Computed values

Compound & System & Theory & Remark & Result \\
\hline
SiO2 on 4H-SiC(11-20) & Si atom (bonded to 3 C at 1.89 to 1.95 Å and 1 Si at 2.46 Å; 1.8 Å from the defect's centre; 6.7 Å into the 4H-SiC from the interface) at a C vacancy (charge -2; 6.9 Å into the 4H-SiC from the interface) in a stack & HSE06 ΔSCF & atoms' shifts narrowly missed their lab check; one small model of the interface; the frozen core made Si's shifts 12% too large in test molecules & Si 2p binding energy minus its average over interior sites of the 4H-SiC without the defect -1.80 eV \\
SiO$_2$ on (001) silicon (model 3) & Si atom (bonded to 3 Si at 2.32 to 2.36 Å; 2.1 Å from the defect's centre; 4.6 Å into the Si from the interface) at a Si vacancy (charge -2; 3.4 Å into the Si from the interface) in a stack & HSE06 ΔSCF & atoms' shifts narrowly missed their lab check; one small model of the interface; the frozen core made Si's shifts 12% too large in test molecules; not converged with the cell's size & E$_B$(Si 2p, with defect) − E$_B$(Si 2p, same atom without defect) -1.25 eV \\